Q: What does r2SCAN give for Sr2HfO4 (space group No. 139) (at the lattice parameters of Sr2TiO4)?
A: The lowest ω_opt(Γ) (< 0 if imaginary) is 122.2 cm^-1.

Task: estimate the PBEsol+D3(BJ) result for In4Ga2P3As3 (space group No. 8) (remark: doubtful: it includes the strain energy of another functional's geometry).
Answer: ΔHf -0.18 eV atom⁻¹

Task: estimate the PBEsol result for YInGa2O6 (space group No. 164) (+3% biaxial (0001) strain at constant perpendicular cell length).
Answer: mean nearest-neighbour distance 2.020 Å, shortest Ga–neighbor distance in the first coordination shell 1.925 Å and first-shell Ga bond distance (max.) 2.031 Å

Task: estimate the PET-OMat-S (machine-learned potential) result for B2 ErZn (remark: not the ground state).
Answer: polycrystalline longitudinal sound velocity 3.441 km s⁻¹, vt (polycrystal) 1.936 km s⁻¹ and elastic-constant Debye temperature TD 228.6 K